DFT results

Formula  Case  Theory  Remark  Result
Al substituting for Hf near the a-HfO2/a-Al2O3 interface  2.2 Å into the amorphous HfO2 from interface 2, at a site bonded to 6 O, Fermi level at the VBM of amorphous HfO2, against fcc Al and hcp Hf  HSE06 hybrid DFT  one site in one model; not converged with the cell's size; a hybrid's energy for a metal is a doubtful reference; not checked against measurements  formation energy (charge +1) 2.39 eV; formation energy (charge 0) 4.13 eV; formation energy (charge -1) 5.48 eV
HCOO adsorbed on F-precovered Ir(211) with 12.8 F atoms per nm²  surface cell area 1.09 nm²  RPBE//rev-vdW-DF2  the same calculation in rev-vdW-DF2 missed its lab check on clean surfaces  formation energy (against H2O(g), CH4(g) and H2(g)) 3.40 eV; change in adsorption energy from the clean surface (positive if weaker) 2.21 eV
an O vacancy near the interface of ZrO2/SiO2 on Si(001)  1.0 Å into the amorphous ZrO2 from interface 3, the second interface of SiO2 with ZrO2, at a site bonded to 1 Si + 2 Zr, Fermi level at the VBM of Si, against O2 molecules  HSE06 hybrid DFT  one site in one model; not checked against measurements  formation energy (charge 0) 5.89 eV
OH on CH2CHCH2-precovered Mo(321) (2.7 CH2CHCH2/nm²)  surface cell area 1.11 nm²  r²SCAN+rVV10//rev-vdW-DF2  the same calculation in rev-vdW-DF2 missed its lab check on clean surfaces  formation energy (against H2O(g) and H2(g)) -1.70 eV; change in adsorption energy from the clean surface (positive if weaker) 0.29 eV